gaseous BaI2, name: barium diiodide by ωB97M-V//ωB97X-D3(BJ) (remark: not checked against measurements) => vertical ionization energy 8.72 eV, adiabatic ionization energy (the cation is rearranged) 7.83 eV, adiabatic electron affinity 1.09 eV
Rh (Fm-3m), Pt on Rh's site at the intrinsic stacking fault on (111) by RPBE on r²SCAN geometries (remark: not checked against measurements) => segregation energy (on the site nearest the fault plane, negative if bound) 0.029 eV, segregation energy (on the lowest site near the fault, negative if bound) 0.005 eV